- atomic N adsorbed on clean Ru(10-10), surface coverage 1.09 /nm²: rev-vdW-DF2 length of the shortest adsorbate-to-surface N-Ru bond 1.91 Å